DFT results

orthorhombic W$_{2}$TaB$_{4}$ (space group Immm); SevenNet-l3i5 (machine-learned potential); bulk modulus B$_{0}$ 328 GPa
tetragonal Al$_{3}$AgCo$_{2}$ (space group P4/mmm); PBEsol; bulk modulus B$_{0}$ 151 GPa